Calculations on Ge at an Zr site in a-ZrB₂ (mean value over the sites sampled) with RPBE on r2SCAN geometries (remark: not checked against measurements; a learned potential made the glass; some hops end in hardly any well; sites were chosen for an easy hop of the host's atom) yield a barrier to hop into a neighbouring Zr vacancy of 0.47 eV.